| formula | space group | system | method | density of states within about 0.4 eV of the Fermi level [states/eV per atom] |
|---|---|---|---|---|
| Pt2Sn3 | P6_3/mmc, hexagonal | Pb_Pt center, 6.25% Pb | HISS | 0.245 |